{"formula": "sulvanite-type Cu3VSe4(110)/rhombohedral MoS2(0001)", "xc": "r2SCAN+rVV10", "work of separation [J/m²]": 0.431, "shortest distance across [Å]": 2.19, "interface dipole [eV]": 0.0711}
{"formula": "P42/nmc ZrO2(001) on R-3c Ga2O3(01-12)", "xc": "r2SCAN+rVV10", "work of separation [J/m²]": 2.38, "shortest distance across [Å]": 1.91, "interface dipole [eV]": 0.139}